With DFT (r2SCAN), we obtain for the cesium strontium bromide (11-20) surface in R3c, rhombohedral (4.2 Å film) a calculated min. direct gap of 4.657 eV.
With r2SCAN+SOC, we obtain for the LaMg2Pd (1 0 0) surface in Cmcm, orthorhombic (10.7 Å film) a work function Φ of 3.21 eV.
With DFT (r2SCAN), we obtain for Fe2Ni4Pt in Cm, monoclinic a formation energy of -0.11 eV/atom.
With rev-vdW-DF2, we obtain for S3Se3Ta2 in Pm, monoclinic a volume per atom of 20.3 Å^3/atom.
Calculations on AsCu2PSi2Zr2 in P4mm, tetragonal with hybrid DFT (HSE06) yield a DOS within ~0.4 eV of EF of 0.144 states/eV per atom.
Calculations on a La-on-Nb substitution in hexagonal niobium diboride (1 in 8) with optB88-vdW yield a DOS within ~0.4 eV of EF of 0.357 states/eV per atom.
With DFT (LDA), we obtain for Tl2HSBr in P21/m a conduction-band effective mass of 0.29 m0.
With r2SCAN+SOC, we obtain for the neutral Zn vacancy in Mg4Rh5Zn in P4/mmm, tetragonal (40-atom cell) a DOS within ~0.4 eV of EF of 0.803 states/eV per atom.
Calculations on the neutral Sb vacancy in CuSbSn in P3m1, trigonal (27-atom cell) with DFT (LDA) yield a DOS within ~0.4 eV of EF of 0.401 states/eV per atom.
Calculations on dihafnium silicide in I4/mcm, tetragonal with DFT-PBEsol yield a DOS within ~0.2 eV of EF of 0.410 states/eV per atom.
Calculations on Mg4AlGa3S10 in Cm with rev-vdW-DF2 yield a volume per atom of 20.1 Å^3/atom.
With hybrid DFT (HSE06), we obtain for the Ruddlesden-Popper distrontium titanate (1 0 0) surface in I4/mmm, tetragonal (5.8 Å film) a calculated min. direct gap of 3.551 eV.
Calculations on a Li-on-Sn substitution in tetragonal rutile tin(IV) oxide (1 in 8) with hybrid DFT (HSE06) (remark: doubtful) yield a calculated largest gap near EF of 1.363 eV, a total magnetization of the cell of 3 μB and a highest spin moment of any atom of 0.422 μB. When undoped SnO2 (tetragonal, P42/mnm) is measured, the band gap is 3.6 eV.
Calculations on an Ag-on-Li substitution in rhombohedral lithium metaniobate in R3c, rhombohedral (1 in 8) with SevenNet-0 (machine-learned potential) yield a ΔE_sub of 3.83 eV.
Calculations on GaPd9Zr2 in P4/mmm, tetragonal with DFT (r2SCAN) yield a unit-cell edge length a of 3.975 Å and a unit cell dimension c of 11.82 Å.
With DFT-PBEsol, we obtain for the S3TiV (1 0 0) surface in P21/m, monoclinic (11.4 Å film) a work function Φ of 4.77 eV.
Calculations on Ge5SiSn2 in Pm, monoclinic with DFT (r2SCAN) yield a DOS within ~0.4 eV of EF of 0.047 states/eV per atom.
Calculations on a S-on-Cl substitution in ClH2LiO in Pmma, orthorhombic (1 in 8) with r2SCAN+rVV10 yield a ΔE_sub of 3.23 eV.
With r2SCAN+SOC, we obtain for a two-dimensional structure of Nb2S8SnTi in C2, monoclinic (2 layers) a DOS within ~0.2 eV of EF of 0.399 states/eV per atom.
Calculations on the neutral As vacancy (site 5 of 5) in Al2As5Ga4P in Pm, monoclinic (24-atom cell) with DFT (r2SCAN) yield a mean outward relaxation of the nearest neighbours around the defect of -0.250 Å and a maximum atomic displacement in the host lattice of 0.512 Å.
With r2SCAN+rVV10, we obtain for the Al2Cu3Hf2Ni (11-20) surface in P3m1, trigonal (6.2 Å film) a work function Φ of 4.72 eV.
Calculations on a neutral Li interstitial in Mo3Na2O16Te3 in C2, monoclinic (24-atom cell) with r2SCAN-L yield a total magnetization of the cell of 1 μB and a highest spin moment of any atom of 0.502 μB.
With mBEEF, we obtain for the Ga2PdSr (11-20) surface in R-3m, rhombohedral (8.6 Å film) a work function Φ of 3.51 eV.
With r2SCAN+D3(BJ), we obtain for H3Li2N2Na in Pm, monoclinic a calculated largest gap near EF of 1.750 eV and a calculated gap between the highest occupied and lowest unoccupied levels of 1.750 eV.